First-principles data

With ωB97X-D3(BJ), we obtain for gaseous MoH3 (name: molybdenum trihydride) a charge on the Mo atom from Hirshfeld population analysis (HPA) of 0.46 e, a Hirshfeld atomic charge of each H of -0.15 e, a spin population (Hirshfeld) of the molybdenum atom of 2.96 and a Hirshfeld spin density on each hydrogen atom of 0.01.